DFT results

hexagonal La2O3 (P-3m1), Zr on La's site next to interstitial O, charge 0, spin 1/2, about Cs symmetry, nucleus: La with 7 O at 2.37 to 2.72 Å, 2.42 Å from the atom with the most spin
functional: HSE06
remark: this charge is never the stable one; the isotropic part lacks core polarization
eigenvalue of the ¹³⁹La hyperfine interaction tensor with the smallest absolute value: 40.4 MHz
principal ¹³⁹La hyperfine coupling of second-largest magnitude: 40.7 MHz
largest-magnitude principal value of the HFC tensor A(¹³⁹La): 104 MHz